YScSi (I4/mmm, No. 139) by PET-OMat-S (machine-learned potential) → cell volume per atom 22.8 Å³/atom
Mo2Ru2CP3 (P3m1, No. 156), +0.75% biaxial strain parallel to (0001) by DFT-PBE → cell volume per atom 13.4 Å³/atom
FePtNi6 (Fm-3m, No. 225) by DFT-PBEsol → cell volume per atom 11.2 Å³/atom
B2 W0.5Mo0.5 by DFT (LDA) → cell volume per atom 15.3 Å³/atom
NbMo5N6 (C2/m, No. 12), -1.5% axial strain in the [001] direction by DFT-r2SCAN → cell volume per atom 10.1 Å³/atom
SnHgSeTe (Pmm2, No. 25) by PBE+D3(BJ) → cell volume per atom 27.6 Å³/atom
Mg4HfSiO8 (C2/m), -1% uniaxial strain along [010] by PET-OMAD-S (machine-learned potential) → cell volume per atom 10.7 Å³/atom
Y2RuFeSi2 (P-4m2, No. 115) by PET-OMat-S (machine-learned potential) → cell volume per atom 18.5 Å³/atom